| compound | system | theory | mass-weighted atomic displacement between the relaxed -1 and -2 charge states [amu^½ Å] | max. atomic displacement, -1/-2 [Å] |
|---|---|---|---|---|
| monoclinic HfO2 | Vac_{O}–Ca_{Hf} pair, oxygen site having 3 hafnium neighbours, mean distance 2.08 Å, excess of spin-up over spin-down worth 1 μB at charge -1 and 0 μB at charge -2, charge -2 relaxed to a metastable form | r²SCAN | 2.56 | 0.13 |